reaction AlH(acac)* → Al(acac)* + H* on Ir(111), acac: acetylacetonate by harmonic transition-state theory on RPBE//rev-vdW-DF2 (remark: a stray imaginary mode, so a lower structure may lie near; no saddle was found on the path) → 200 °C forward rate constant, log10(k/s⁻¹) 12.6, 300 °C forward rate constant, log10(k/s⁻¹) 12.8, 400 °C forward rate constant, log10(k/s⁻¹) 12.9, base-10 logarithm of the per-site reverse rate constant in s⁻¹ at 300 °C and unit coverages 13.1
cyclo[CCHCHCHCH]_ads → cyclo[CCCHCHCH]_ads + H_ads at the rhodium (211) surface by harmonic transition-state theory on RPBE//rev-vdW-DF2 → 200 °C forward rate constant, log10(k/s⁻¹) 5.5, 300 °C forward rate constant, log10(k/s⁻¹) 6.8, 400 °C forward rate constant, log10(k/s⁻¹) 7.8, base-10 logarithm of the per-site reverse rate constant in s⁻¹ at 300 °C and unit coverages 8.5
AlHBr2(a) → AlBr2(a) + H(a) on the Mo(110) facet by harmonic transition-state theory on optB88-vdW//rev-vdW-DF2 (remark: the same calculation in rev-vdW-DF2 missed its lab check on barriers) → 200 °C forward rate constant, log10(k/s⁻¹) 12.4, 300 °C forward rate constant, log10(k/s⁻¹) 12.6, 400 °C forward rate constant, log10(k/s⁻¹) 12.7, base-10 logarithm of the per-site reverse rate constant in s⁻¹ at 300 °C and unit coverages 11.8, log10 of the reactive sticking probability at 300 °C 0.0
reaction Ni(iPr-amd)2* → Ni(iPr-amd)* + iPr-amd* on Ni/Si-terminated NiSi(111), iPr-amd: N,N'-diisopropylacetamidinate by harmonic transition-state theory on rev-vdW-DF2 (remark: this method missed its lab check on barriers; the barrier may be far too high, as the path may not begin at the reactant's lowest pose) → 200 °C forward rate constant, log10(k/s⁻¹) 2.7, 300 °C forward rate constant, log10(k/s⁻¹) 4.4, 400 °C forward rate constant, log10(k/s⁻¹) 5.5, base-10 logarithm of the per-site reverse rate constant in s⁻¹ at 300 °C and unit coverages -19.2, log10 of the reactive sticking probability at 300 °C 0.0
bond scission of adsorbed Al(CH3)F2 that gives AlF2* and CH3* on the Al-terminated (100) surface of RuAl by harmonic transition-state theory on r2SCAN+rVV10//rev-vdW-DF2 (remark: the same calculation in rev-vdW-DF2 missed its lab check on barriers) → 200 °C forward rate constant, log10(k/s⁻¹) -5.8, 300 °C forward rate constant, log10(k/s⁻¹) -2.5, 400 °C forward rate constant, log10(k/s⁻¹) -0.2, base-10 logarithm of the per-site reverse rate constant in s⁻¹ at 300 °C and unit coverages 7.2, log10 of the reactive sticking probability at 300 °C 0.0
the reaction Cu(hfac)2* → Cu(hfac)* + hfac* on Cu(111), hfac: hexafluoroacetylacetonate by harmonic transition-state theory on optB88-vdW//rev-vdW-DF2 (remark: the same calculation in rev-vdW-DF2 missed its lab check on barriers) → 200 °C forward rate constant, log10(k/s⁻¹) 11.6, 300 °C forward rate constant, log10(k/s⁻¹) 11.8, 400 °C forward rate constant, log10(k/s⁻¹) 11.9, base-10 logarithm of the per-site reverse rate constant in s⁻¹ at 300 °C and unit coverages 12.9, log10 of the reactive sticking probability at 300 °C 0.0
reaction Ni(iPr-dad)* → Ni(CH3CH(CH3)NCHCNCH(CH3)CH3)* + H* on Si-terminated NiSi2(111), iPr-dad: 1,4-diisopropyl-1,4-diazabutadiene by harmonic transition-state theory on r2SCAN+rVV10//rev-vdW-DF2 (remark: the same calculation in rev-vdW-DF2 missed its lab check on barriers) → 200 °C forward rate constant, log10(k/s⁻¹) 2.1, 300 °C forward rate constant, log10(k/s⁻¹) 4.1, 400 °C forward rate constant, log10(k/s⁻¹) 5.6, base-10 logarithm of the per-site reverse rate constant in s⁻¹ at 300 °C and unit coverages 6.7
the reaction COOH* → COH* + O* on W(110) by harmonic transition-state theory on r2SCAN+rVV10//rev-vdW-DF2 (remark: the same calculation in rev-vdW-DF2 missed its lab check on barriers) → 200 °C forward rate constant, log10(k/s⁻¹) 11.1, 300 °C forward rate constant, log10(k/s⁻¹) 11.5, 400 °C forward rate constant, log10(k/s⁻¹) 11.7, base-10 logarithm of the per-site reverse rate constant in s⁻¹ at 300 °C and unit coverages -5.2